La₂Ir₄CuSi₃ [P4̄m2, #115] | DFT-HSE06 | DOS within ~0.4 eV of EF 0.408 states/eV per atom
CaMg2LaAg4 [R-3m] | DFT-r2SCAN | DOS within ~0.4 eV of EF 0.543 states/eV per atom
V4CrCo [P4/mmm] | TM | DOS within ~0.4 eV of EF 1.060 states/eV per atom
NbIr₂Rh [P4/mmm, #123], Ta replacing Nb, Ta doping level: 25% | HISS (remark: doubtful: the k-mesh, or the interpolation on it, may be too coarse) | DOS within ~0.4 eV of EF 0.231 states/eV per atom
LaYSbBi [R3m, #160], Se replacing Sb, site fraction 1/7 | r2SCAN+SOC | DOS within ~0.4 eV of EF 0.171 states/eV per atom
VCo₃Ni₂ [C2/m, #12] | DFT-r2SCAN (remark: doubtful) | DOS within ~0.4 eV of EF 0.851 states/eV per atom | spin polarisation of the electronic states near the Fermi level -51.43 % | maximum site-projected spin moment 1.754 μB
PtPdV₆Si₄ [Pm, #6] | MS-PBEl | DOS within ~0.4 eV of EF 0.657 states/eV per atom
CrRu3 [P63/mmc] | r2SCAN+rVV10 | DOS within ~0.4 eV of EF 0.989 states/eV per atom
Hf3Zr3Ti2N8 [Cm], neutral N interstitial, 48-atom cell | DFT-HSE06 | DOS within ~0.4 eV of EF 0.265 states/eV per atom
Ni₃InC [R3̄m, #166], Cl replacing C, site fraction 1/7 | rev-vdW-DF2 | DOS within ~0.4 eV of EF 0.461 states/eV per atom
V5Co [Cmmm] | DFT-PBEsol | DOS within ~0.4 eV of EF 1.109 states/eV per atom
La5Si2Te [Fmmm] | PBEsol+D3(BJ) | DOS within ~0.4 eV of EF 1.206 states/eV per atom
orthorhombic lanthanum titanium trioxide, Cd replacing La, Cd doping level: 25% | AM05+U | DOS within ~0.4 eV of EF 0.453 states/eV per atom
Ti₂PtPdGa₂ [P6̄m2, #187] | DFT-PBEsol | DOS within ~0.4 eV of EF 0.667 states/eV per atom
Mg₇Sn [I4/mmm, #139], Al replacing Sn, site fraction 1/9 | DFT-PBEsol | DOS within ~0.4 eV of EF 0.396 states/eV per atom
MgSn₃ [I4/mmm, #139], neutral Mg vacancy defect, supercell of 32 atoms | DFT-r2SCAN | DOS within ~0.4 eV of EF 0.490 states/eV per atom
Zr₄Co₇Ge₆ [Im3̄m, #229], Sb replacing Ge, site fraction 1/12 | DFT-HSE06 | DOS within ~0.4 eV of EF 0.439 states/eV per atom
GeCr₂VSe₂S₄ [P1, #1] | DFT-PBEsol | DOS within ~0.4 eV of EF 0.436 states/eV per atom | spin polarisation of the electronic states near the Fermi level 63.74 % | maximum site-projected spin moment 2.614 μB | E_mix (ref. GeCr₂VSe₆ and GeCr₂VS₆, both R3) 14.30 meV/atom
RhPd₂In₄ [I4/mmm, #139] | DFT-HSE06 | DOS within ~0.4 eV of EF 0.380 states/eV per atom
Fe₅Ni₃B₄ [Amm2, #38], neutral antisite Fe on the Ni sublattice (next to 4 B, 5 Fe and 6 Ni), supercell of 36 atoms | DFT-r2SCAN | DOS within ~0.4 eV of EF 0.530 states/eV per atom | spin polarisation of the electronic states near the Fermi level -51.05 % | total magnetic moment per cell 40.16 μB | maximum site-projected spin moment 2.646 μB
ordered Si₀.₅Sn₀.₅ [Cm, #8] | LAK | DOS within ~0.4 eV of EF 0.046 states/eV per atom
Nb₄Ru₅Ir [P1̄, #2], neutral Nb vacancy defect (12-fold site), supercell of 30 atoms | DFT-HSE06 | DOS within ~0.4 eV of EF 0.478 states/eV per atom
MoFeRh₁₄ [P4/mmm, #123], Ni replacing Rh (site 2 of 5), site fraction 1/28 | DFT-PBEsol | DOS within ~0.4 eV of EF 1.193 states/eV per atom | spin polarisation of the electronic states near the Fermi level 1.62 % | total magnetic moment per cell 6.622 μB | maximum site-projected spin moment 2.873 μB
Pt3Ag [P-6m2], Cu substituting for Ag, 1 in 9 | r2SCAN+SOC | DOS within ~0.4 eV of EF 0.965 states/eV per atom